Calculated properties

formula	case	method	remark	piezoelectric constant d33,f of a clamped film (along its normal) [pm/V]
Hf0.5Zr0.5O2:Ti (Pca2₁, Ti on 12.5% of cation sites)	(001) film at -2% biaxial strain, one quasi-random Hf14Zr14Ti4O64 cell, single domain, axis 1 the long one and 3 along the polarization as counted from fluorite	GGA-PBEsol	not checked against measurements	-1.98